| compound | system | theory | remark | result |
|---|---|---|---|---|
| chlorinated m-HfO2(-111) (2.3 terminal Cl/nm², 6.9 bridging Cl/nm²) | tetrakis(tert-butoxo)hafnium adsorbed, 1.31 nm² periodic slab, gas held at 10 Pa | transition-state theory on r2SCAN+rVV10 | not checked against measurements; includes the strain of a crowded layer | common logarithm of the fraction of sites occupied by the intact molecule at equilibrium at 250 °C, disregarding reactions -6.8 |
| Cu (111), bare | H2O adsorbed on a full inhibitor layer of butanoic acid (bound by nPrCOOH → C4H7O2* + ½ H2; 6.1 per nm²), 1.48 nm² periodic slab, gas held at 10 Pa | transition-state theory on optB88-vdW//r2SCAN+rVV10 | r2SCAN+rVV10 missed its lab check on layers' densities and losses; includes a rearrangement of the surface; may be too slow, as its settled product isn't used | common logarithm of the fraction of sites occupied by the intact molecule at equilibrium at 250 °C, disregarding reactions -6.7 |
| bare TiN(100) | MoCl5 adsorbed on a full inhibitor layer of 1,3-diisopropylimidazol-2-ylidene (bound by IiPr → C9H15N2* + ½ H2; 1.7 per nm²), 1.78 nm² cell, gas at 10 Pa | transition-state theory on r2SCAN+rVV10 | not checked against measurements; its electronic state is in doubt; with estimated vibrations | common logarithm of the fraction of sites occupied by the intact molecule at equilibrium at 400 °C, disregarding reactions 0.0 |
| W (110), bare | tetrakis(tert-butoxo)hafnium adsorbed on a full inhibitor layer of butanethiol (bound by BuSH → C4H9S* + ½ H2; 6.1 per nm²), less one molecule per cell,, 1.48 nm² periodic slab, gas held at 10 Pa | transition-state theory on rev-vdW-DF2//r2SCAN+rVV10 | not checked against measurements; the reference layer relaxed to a lower form; with estimated vibrations | common logarithm of the fraction of sites occupied by the intact molecule at equilibrium at 250 °C, disregarding reactions -9.5 |
| Ru (0001), bare | (cyclopentadienyl)tris(dimethylamido)hafnium adsorbed on a full inhibitor layer of 1-octanethiol (bound by OctSH → C8H17S* + ½ H2; 5.7 per nm²), 1.57 nm² periodic slab, gas held at 10 Pa | transition-state theory on rev-vdW-DF2//r2SCAN+rVV10 | not checked against measurements; with estimated vibrations | common logarithm of the fraction of sites occupied by the intact molecule at equilibrium at 250 °C, disregarding reactions -11.9 |
| OCH3-terminated α-cristobalite SiO2(101) (4.9 OCH3/nm²) | HfCl4 adsorbed, 1.63 nm² periodic slab, gas held at 10 Pa | transition-state theory on rev-vdW-DF2//r2SCAN+rVV10 | not checked against measurements | common logarithm of the fraction of sites occupied by the intact molecule at equilibrium at 250 °C, disregarding reactions -6.9 |
| bare cubic TaN(100), distorted | tetrakis(dimethylamido)hafnium adsorbed, 1.54 nm² periodic slab, gas held at 10 Pa | transition-state theory on optB88-vdW//r2SCAN+rVV10 | not checked against measurements; a structure isn't fully relaxed; includes a rearrangement of the surface; its electronic state is in doubt; the ideal slab's distortion is peculiar to this cell | common logarithm of the fraction of sites occupied by the intact molecule at equilibrium at 250 °C, disregarding reactions 0.0 |
| hydroxylated rutile SnO2(110), with 4.7 terminal OH and 4.7 bridging OH per nm² | Mo(CO)6 adsorbed, 1.29 nm² periodic slab, gas held at 10 Pa | transition-state theory on rev-vdW-DF2//r2SCAN+rVV10 | not checked against measurements; sensitive to the slab's thickness | common logarithm of the fraction of sites occupied by the intact molecule at equilibrium at 250 °C, disregarding reactions -10.4 |
| wurtzite-type CoO(0001) surface with a bridging OH coverage of 5.7 nm⁻² (model of the native oxide of Co) | tricarbonyl(cycloheptatriene)molybdenum adsorbed, 1.40 nm² periodic slab, gas held at 10 Pa | transition-state theory on r2SCAN+rVV10 | not checked against measurements; includes a rearrangement of the surface; the adsorbed molecule has a nearly broken bond | common logarithm of the fraction of sites occupied by the intact molecule at equilibrium at 250 °C, disregarding reactions -1.5 |
| Ta (110), bare | tetrakis(dimethylamido)hafnium adsorbed, 1.23 nm² periodic slab, gas held at 10 Pa | transition-state theory on optB88-vdW//r2SCAN+rVV10 | not checked against measurements | common logarithm of the fraction of sites occupied by the intact molecule at equilibrium at 250 °C, disregarding reactions 0.0 |
| bare C54-TiSi2(001) | H2O adsorbed on a full inhibitor layer of acetic acid (bound by AcOH → C2H3O2* + H*; 3.2 per nm²), 1.57 nm² cell, gas at 10 Pa | transition-state theory on rev-vdW-DF2//r2SCAN+rVV10 | r2SCAN+rVV10 missed its lab check on layers' densities and losses; includes a rearrangement of the surface; the slab has a lower form | common logarithm of the fraction of sites occupied by the intact molecule at equilibrium at 250 °C, disregarding reactions -5.4 |
| bare Rh(111) | tricarbonyl(trimethylenemethane)ruthenium adsorbed on a full inhibitor layer of aniline (bound by aniline → C6H6N* + ½ H2; 3.0 per nm²), less one molecule per cell,, 0.99 nm² cell, gas at 10 Pa | transition-state theory on optB88-vdW//r2SCAN+rVV10 | not checked against measurements; its electronic state is in doubt; r2SCAN+rVV10's magnetism here may be an artefact; with estimated vibrations | common logarithm of the fraction of sites occupied by the intact molecule at equilibrium at 250 °C, disregarding reactions -6.2 |